DFT results

Compound; Symmetry; Method; Result
Ba(ClO4)2; Fddd; r²SCAN+rVV10; "splitting between the lowest and next conduction bands at the conduction band minimum 0.20 eV; smallest energy separation to the next band among states near the valence band maximum 0.00 eV; smallest principal effective mass of holes 5.08 m_0; depth of the highest opposite-spin valence state below the valence band maximum 0.00 eV; energy separation between the highest and second-highest valence bands at the VBM k-point 0.02 eV"
CaGe4O9; C2; r²SCAN; "splitting between the lowest and next conduction bands at the conduction band minimum 2.86 eV; smallest energy separation to the next band among states near the valence band maximum 0.02 eV; smallest principal effective mass of holes 3.92 m_0; effective hole mass mh* along the direction of largest mass 24.38 m_0; depth of the highest opposite-spin valence state below the valence band maximum 0.00 eV; energy separation between the highest and second-highest valence bands at the VBM k-point 0.30 eV"
hexagonal InGaO3; -; r²SCAN+rVV10; "splitting between the lowest and next conduction bands at the conduction band minimum 2.38 eV; smallest energy separation to the next band among states near the valence band maximum 0.02 eV; smallest principal effective mass of holes 1.50 m_0; effective hole mass mh* along the direction of largest mass 4.08 m_0; depth of the highest opposite-spin valence state below the valence band maximum 0.00 eV; energy separation between the highest and second-highest valence bands at the VBM k-point 0.30 eV"
calcite-type indium borate; -; r²SCAN+rVV10; "splitting between the lowest and next conduction bands at the conduction band minimum 3.53 eV; smallest energy separation to the next band among states near the valence band maximum 0.20 eV; smallest principal effective mass of holes 1.36 m_0; effective hole mass mh* along the direction of largest mass 3.92 m_0; depth of the highest opposite-spin valence state below the valence band maximum 0.00 eV; energy separation between the highest and second-highest valence bands at the VBM k-point 0.56 eV"